Formula  Case  Functional  Remark  Energy relative to bulk corundum (α phase, R-3c) and isolated H2O at 0 K [meV per cation]
free-standing α-Al2O3(01-12) slab (corundum, R-3c) with 8 cation layers  orientation given for a 4.8 × 4.8 × 13.0 Å bulk cell, each surface carrying 3 adsorbed H2O per 24 Å²  PBEsol on r²SCAN+rVV10 geometries  not checked against measurements  -142.6